First-principles data

Compound; Space group; Method; Remark; Result
CdCsNaS2; P3m1, no. 156; PET-MAD-S 1.6 (machine-learned potential); without LO-TO splitting; maximum zone-center phonon frequency (no LO-TO splitting) 279 cm⁻¹
Cd6Hg2Se5Te3; P3m1, no. 156; SCAN; doubtful: it includes the strain energy of another functional's geometry; ΔHf -0.49 eV per atom